| Formula | Space group | Theory | Calculated band gap E$_{g}$ [eV] | expt. |
|---|---|---|---|---|
| hexagonal disodium peroxide | P$\bar{6}$2m | hybrid DFT (HSE06) | 3.95 | - |
| monoclinic As2 Se2 Te1 | P2$_{1}$/c | hybrid DFT (HSE06) | 1.91 | As2 Se2 Te1 (amorphous): optical gap = 1.01 eV (optical absorption edge) |